Calculations on Pnma MoO3(100) on P-3m1 SrMg2N2(0001) with r²SCAN+rVV10 with HSE06 band edges yield a valence band discontinuity ΔE_v (positive if higher in MoO3) of -2.06 eV and a conduction band discontinuity ΔE_c (positive if higher in MoO3) of -1.80 eV.
With r²SCAN+rVV10 with HSE06 band edges, we obtain for Pa-3 ZnSe2(110) on P63/mmc MoTe2(0001) a valence band discontinuity ΔE_v (positive if higher in ZnSe2) of 0.00813 eV and a conduction band discontinuity ΔE_c (positive if higher in ZnSe2) of 0.452 eV.
With r²SCAN+rVV10 with HSE06 band edges, we obtain for a cubic cadmium telluride (110)/perovskite yttrium scandate (001) stack a valence band discontinuity ΔE_v (positive if higher in CdTe) of 1.93 eV and a conduction band discontinuity ΔE_c (positive if higher in CdTe) of -3.09 eV.
With r²SCAN+rVV10 with HSE06 band edges, we obtain for Immm K2PtS2(011) on F-43m InP(100), fit 2 a valence band discontinuity ΔE_v (positive if higher in K2PtS2) of -0.102 eV and a conduction band discontinuity ΔE_c (positive if higher in K2PtS2) of 0.920 eV.
Calculations on a hexagonal cadmium sulfide (11-20)/tetragonal copper indium sulfide (101) stack with r²SCAN+rVV10 with HSE06 band edges yield a valence band discontinuity ΔE_v (positive if higher in CdS) of -0.900 eV and a conduction band discontinuity ΔE_c (positive if higher in CdS) of 0.103 eV. Measurements on the interface of CdS with CuInS2 find a valence band offset of 0.6 eV (in size, core-level XPS).
With r²SCAN+rVV10 with HSE06 band edges, we obtain for a hexagonal tungsten diselenide (0001)/trigonal neodymium oxyselenide (0001) stack (remark: 4f levels left out) a valence band discontinuity ΔE_v (positive if higher in WSe2) of -0.450 eV and a conduction band discontinuity ΔE_c (positive if higher in WSe2) of -2.02 eV.
Calculations on a rhombohedral thallium bismuth sulfide (0001)/orthorhombic bismuth trifluoride (101) stack with r²SCAN+rVV10 with HSE06 band edges yield a valence band discontinuity ΔE_v (positive if higher in TlBiS2) of 4.38 eV.
Calculations on Pbam Bi2Al4O9(010) on R-3 CaPtF6(01-12) with r²SCAN+rVV10 with HSE06 band edges yield a valence band discontinuity ΔE_v (positive if higher in Bi2Al4O9) of 1.74 eV and a conduction band discontinuity ΔE_c (positive if higher in Bi2Al4O9) of 0.958 eV.
Calculations on a cubic beryllium selenide (110)/α-CdP2 (100) stack with r²SCAN+rVV10 with HSE06 band edges yield a valence band discontinuity ΔE_v (positive if higher in BeSe) of -0.546 eV and a conduction band discontinuity ΔE_c (positive if higher in BeSe) of 0.672 eV.
Calculations on a cubic zirconia (110)/rhombohedral sodium bifluoride (11-20) stack with r²SCAN+rVV10 with HSE06 band edges yield a valence band discontinuity ΔE_v (positive if higher in ZrO2) of 3.18 eV and a conduction band discontinuity ΔE_c (positive if higher in ZrO2) of -1.24 eV.
Calculations on a zinc-blende zinc telluride (110)/tetragonal Cu2HgSiTe4 (103) stack, lattice match 3 with r²SCAN+rVV10 with HSE06 band edges yield a valence band discontinuity ΔE_v (positive if higher in ZnTe) of -0.476 eV and a conduction band discontinuity ΔE_c (positive if higher in ZnTe) of 0.865 eV.
Calculations on an orthorhombic potassium trisulfide (110)/titanium dioxide (100) [P42/mnm] stack with r²SCAN+rVV10 with HSE06 band edges yield a valence band discontinuity ΔE_v (positive if higher in K2S3) of 2.09 eV and a conduction band discontinuity ΔE_c (positive if higher in K2S3) of 1.08 eV.
Calculations on a cubic rubidium selenide (110)/cubic silicon (110) stack, lattice match 4 with r²SCAN+rVV10 with HSE06 band edges yield a valence band discontinuity ΔE_v (positive if higher in Rb2Se) of -1.64 eV and a conduction band discontinuity ΔE_c (positive if higher in Rb2Se) of -0.121 eV.
Calculations on a trigonal lanthanum oxide (0001)/cubic zinc sulfide (111)A stack with r²SCAN+rVV10 with HSE06 band edges yield a valence band discontinuity ΔE_v (positive if higher in La2O3) of -1.77 eV and a conduction band discontinuity ΔE_c (positive if higher in La2O3) of 0.102 eV.
Calculations on F-43m InSb(110) on P4/ncc Sr3SiO5(101) with r²SCAN+rVV10 with HSE06 band edges yield a valence band discontinuity ΔE_v (positive if higher in InSb) of 3.02 eV and a conduction band discontinuity ΔE_c (positive if higher in InSb) of -2.50 eV.
With r²SCAN+rVV10 with HSE06 band edges, we obtain for a cubic aluminum phosphide (110)/rock-salt sodium iodide (110) stack a valence band discontinuity ΔE_v (positive if higher in AlP) of 0.668 eV and a conduction band discontinuity ΔE_c (positive if higher in AlP) of -1.54 eV.